DFT results

pyrochlore Gd₂Pd₂O₇ by r2SCAN meta-GGA → energy offset ΔE to the next same-spin valence band 0.00 eV
Ag5 F8 K1 (P1, triclinic) by r2SCAN meta-GGA → energy offset ΔE to the next same-spin valence band 0.02 eV
Cl6 Ga1 In1 Pa1 (P3̄1c, trigonal) by r2SCAN+rVV10 → energy offset ΔE to the next same-spin valence band 0.00 eV, energy separation between the spin-up and spin-down valence-band maxima 1.44 eV
KCmTe₂ (R3̄m, rhombohedral) by r2SCAN+rVV10 → energy offset ΔE to the next same-spin valence band 0.00 eV
Ca2 Cr1 O6 Ta1 (P2₁/m, monoclinic) by r2SCAN+U → energy offset ΔE to the next same-spin valence band 0.00 eV
Ba2 Cu2 F12 Fe1 (P1̄, triclinic) by r2SCAN+U → energy offset ΔE to the next same-spin valence band 1.21 eV
C6H4Cl2MnN2 (P21/c) by r2SCAN+rVV10 → energy offset ΔE to the next same-spin valence band 0.00 eV
Cl5 Co1 Cs1 Rb2 (I4/mcm, tetragonal) by r2SCAN+U+rVV10 → energy offset ΔE to the next same-spin valence band 0.00 eV
vaesite (NiS₂) by r2SCAN meta-GGA → energy offset ΔE to the next same-spin valence band 0.19 eV
GdCmZr₂O₇ (Imma, orthorhombic) by r2SCAN meta-GGA → energy offset ΔE to the next same-spin valence band 0.36 eV
Cs2Mn(AsO4)(CO3) (P21/m) by r2SCAN+U → energy offset ΔE to the next same-spin valence band 0.00 eV
N6 Na3 Pa1 Pu2 (C2/m, monoclinic) by r2SCAN meta-GGA → energy offset ΔE to the next same-spin valence band 0.00 eV
F5 Pd1 Sr1 (C2/c, monoclinic) by r2SCAN meta-GGA → energy offset ΔE to the next same-spin valence band 0.92 eV
K2 Np1 Pu2 S6 (C2/m, monoclinic) by r2SCAN+rVV10 → energy offset ΔE to the next same-spin valence band 0.03 eV
Fe1 Li5 O4 (Pbca, orthorhombic) by r2SCAN+U → energy offset ΔE to the next same-spin valence band 0.00 eV
Nb1 O6 Pu1 (R3̄, rhombohedral) by r2SCAN meta-GGA → energy offset ΔE to the next same-spin valence band 0.02 eV